Simulation summary

Q: What does LDA give for MnRhTe [F$\bar{4}$3m, cubic]?
A: The density of states within about 0.2 eV of the Fermi level is 0.405 states/eV per atom, the mean Fermi velocity is 4.941 10⁵ m/s, the spin polarisation near the Fermi level is 99.77 % and the largest spin moment on one atom is 3.576 μB.